Computed values

According to phonons alone in r2SCAN, at 300 K, CoGa5Nd (space group P4/mmm, #123) has a mean free path of electrons at 300 K in r2SCAN, with any correction for spin-orbit coupling of 10.7 nm and a phonon-limited resistivity at 300 K of 16.72 μΩ cm. According to phonons alone in r2SCAN, at 300 K, Be2Pd (space group Fddd, #70) has a mean free path of electrons at 300 K in r2SCAN, with any correction for spin-orbit coupling of 12.7 nm and a phonon-limited resistivity at 300 K of 11.04 μΩ cm.